Simulation summary

| formula | theory | remark | highest occupied level relative to the bulk valence band maximum [eV] | lowest empty level referenced to the bulk CBM [eV] |
|---|---|---|---|---|
| Σ5 (210)[001] symmetric tilt grain boundary in diamond-cubic Si | PBEsol | from thin grains and few k-points, so it can be tenths of an eV off | -0.06 | 0.06 |
| (130) twin grain boundary in monoclinic HfO2 | PBEsol | from thin grains and few k-points, so it can be tenths of an eV off; a lower structure may exist | 0.17 | 0.12 |
| twin boundary on the (112) plane of β-Ga2O3 | PBEsol | from thin grains and few k-points, so it can be tenths of an eV off; the two grains' band edges are offset, which narrows the gap | 0.25 | -0.11 |
| the (-201) twin boundary in monoclinic ZrO2 | PBEsol | from thin grains and few k-points, so it can be tenths of an eV off | -0.06 | 0.09 |
| Σ15 (5-12)[11-2] symmetric tilt grain boundary in rock-salt MgO | PBEsol | from thin grains and few k-points, so it can be tenths of an eV off | 0.12 | -1.26 |